First-principles data

e + Si(NH2)2 → NH2 + Si(NH2)+ + 2e (dissociative ionization, gas phase); r2SCAN-D4//ωB97X-D3(BJ) (remark: not checked against measurements); thermochemical reaction threshold ΔE(0 K) 11.08 eV
ion-pair production in the gas phase (e + TaO(OH)2 → Ta(OH)2⁺ + O⁻ + e); CCSD(T)//ωB97X-D3(BJ) (remark: not checked against measurements; a ground state's spin is unsure); thermochemical reaction threshold ΔE(0 K) 13.51 eV